Calculated properties

Within PBEsol, hexagonal GaV4C3 [P63/mmc, #194] is found to have a volume of 10.1 A^3/atom.
Neutral Va(Ag) in monoclinic Ga2Ag2Te3S [C2, #5] (Ag-rich) was studied in r²SCAN+rVV10, where its formation energy equals 0.47 eV.
F(i) in tetragonal Ga2SiTe [I-42d, #122] was studied in r²SCAN, where its volume occupied by a single inserted F atom equals 5.9 Å³ and its net spin moment change of the simulation cell after inserting one fluorine atom equals 0.00 Bohr magnetons.
Within r²SCAN, the (111) surface of La3Ru8B6 [Fmmm] (remark: on (111), with the saddle 0.85 eV below the gas) is found to have a dissociative adsorption barrier of gas-phase H2O (r2SCAN) of 0.00 eV.
monoclinic HfAgRbTe3 [P21/m, #11] was studied in G0W0 from r²SCAN (with r²SCAN's spin-orbit coupling added), where its calculated direct bandgap Eg,dir (G0W0 with SOC) equals 0.95 eV and its calculated Eg,dir − Eg (G0W0+SOC) equals 0.04 eV.
Within r²SCAN+rVV10, NaSmTe2 [R-3m] is found to have an E_f of -1.58 eV atom⁻¹.
A (010) slab of orthorhombic Cu2GeTe3 [Imm2, #44] (slab: large) was studied in RPBE (remark: relaxed again to a volume 9% larger than its try's), where its RPBE ΔE_ads(*H) equals 0.54 eV.
orthorhombic Rh3Ca2 [Cmce, #64] was studied in r²SCAN (remark: the magnetic order is undecided), where its largest site-resolved magnetic moment equals 0.15 Bohr magnetons, its saturation magnetization equals 0.03 T, its absolute value of the spin polarization at EF equals 22 % and its ferromagnetic stabilization energy relative to the lowest competing magnetic order equals 3 meV per magnetic atom.
K3ScV2O8 [P-3m1] was studied in r²SCAN, where its net magnetization equals 0.00 μB/atom.
Interstitial Y in YBiO3 [R3c] was studied in r²SCAN, against HSE06's band edges, where its depth of the defect's deepest level from the nearer band edge equals 1.52 eV.
Within PBEsol, Ba8Sr7NdBi8In8O48 [P1] (remark: 4f moments left out) is found to have a net magnetization of 0.00 μB/atom.
Within r²SCAN, tetragonal Zn4ZrMg3 [P4/mmm, #123] is found to have an E_f of -0.17 eV atom⁻¹.